Calculated properties

pair of neutral Cd and Cs atoms in vacuum, lowest electronic state found, spin-unrestricted
functional: scalar-relativistic MP2
remark: unlike r2SCAN's
N<sub>α</sub> − N<sub>β</sub> at R = 0.5 Å: 1
N<sub>α</sub> − N<sub>β</sub> at R = 0.7 Å: 1

pair of neutral Mn and Ga atoms in vacuum, lowest electronic state found, spin-unrestricted
functional: scalar-relativistic PBE0
remark: unlike r2SCAN's
N<sub>α</sub> − N<sub>β</sub> at R = 1.1 Å: 0.00

an isolated pair of neutral V and Kr atoms, lowest electronic state found, spin-unrestricted
functional: scalar-relativistic ωB97M-V
remark: unlike r2SCAN's
N<sub>α</sub> − N<sub>β</sub> at R = 1.4 Å: 3
N<sub>α</sub> − N<sub>β</sub> at R = 1.5 Å: 3
N<sub>α</sub> − N<sub>β</sub> at R = 1.6 Å: 3
N<sub>α</sub> − N<sub>β</sub> at R = 1.8 Å: 3
N<sub>α</sub> − N<sub>β</sub> at R = 2 Å: 3
N<sub>α</sub> − N<sub>β</sub> at R = 2.2 Å: 3

pair of neutral Hf and Ta atoms in vacuum, lowest electronic state found, spin-unrestricted
functional: scalar-relativistic PBE0
remark: unlike r2SCAN's
N<sub>α</sub> − N<sub>β</sub> at R = 1.8 Å: 3

pair of neutral Be and Pt atoms in vacuum, lowest electronic state found, spin-unrestricted
functional: scalar-relativistic Hartree-Fock
remark: unlike r2SCAN's
N<sub>α</sub> − N<sub>β</sub> at R = 0.3 Å: 2
N<sub>α</sub> − N<sub>β</sub> at R = 0.9 Å: 2

pair of neutral Li and Au atoms in vacuum, lowest electronic state found, spin-unrestricted
functional: scalar-relativistic MP2
remark: unlike r2SCAN's
N<sub>α</sub> − N<sub>β</sub> at R = 0.3 Å: 0.00

an isolated pair of neutral Cu and Re atoms, lowest electronic state found, spin-unrestricted
functional: scalar-relativistic ωB97M-V
remark: unlike r2SCAN's
N<sub>α</sub> − N<sub>β</sub> at R = 1.2 Å: 2
N<sub>α</sub> − N<sub>β</sub> at R = 2 Å: 4
N<sub>α</sub> − N<sub>β</sub> at R = 2.2 Å: 4

pair of neutral Na and Ag atoms in vacuum, lowest electronic state found, spin-unrestricted
functional: scalar-relativistic Hartree-Fock
remark: unlike r2SCAN's
N<sub>α</sub> − N<sub>β</sub> at R = 1.1 Å: 2

pair of neutral Sb and Xe atoms in vacuum, lowest electronic state found, spin-unrestricted
functional: scalar-relativistic r²SCAN
N<sub>α</sub> − N<sub>β</sub> at R = 0.8 Å: 3
N<sub>α</sub> − N<sub>β</sub> at R = 0.9 Å: 3
N<sub>α</sub> − N<sub>β</sub> at R = 1 Å: 1
N<sub>α</sub> − N<sub>β</sub> at R = 1.1 Å: 1
N<sub>α</sub> − N<sub>β</sub> at R = 1.2 Å: 1
N<sub>α</sub> − N<sub>β</sub> at R = 1.3 Å: 1

an isolated pair of neutral Ge and In atoms, lowest electronic state found, spin-unrestricted
functional: scalar-relativistic r²SCAN
N<sub>α</sub> − N<sub>β</sub> at R = 0.9 Å: 1
N<sub>α</sub> − N<sub>β</sub> at R = 1 Å: 1
N<sub>α</sub> − N<sub>β</sub> at R = 1.1 Å: 1
N<sub>α</sub> − N<sub>β</sub> at R = 1.2 Å: 1
N<sub>α</sub> − N<sub>β</sub> at R = 1.3 Å: 1
N<sub>α</sub> − N<sub>β</sub> at R = 1.4 Å: 1

an isolated pair of neutral Tc and Au atoms, lowest electronic state found, spin-unrestricted
functional: scalar-relativistic ωB97M-V
remark: unlike r2SCAN's
N<sub>α</sub> − N<sub>β</sub> at R = 0.8 Å: 2
N<sub>α</sub> − N<sub>β</sub> at R = 1.5 Å: 2
N<sub>α</sub> − N<sub>β</sub> at R = 2 Å: 4
N<sub>α</sub> − N<sub>β</sub> at R = 2.2 Å: 4

pair of neutral Li and Co atoms in vacuum, lowest electronic state found, spin-unrestricted
functional: scalar-relativistic Hartree-Fock
remark: unlike r2SCAN's
N<sub>α</sub> − N<sub>β</sub> at R = 0.7 Å: 2
N<sub>α</sub> − N<sub>β</sub> at R = 0.8 Å: 2
N<sub>α</sub> − N<sub>β</sub> at R = 0.9 Å: 2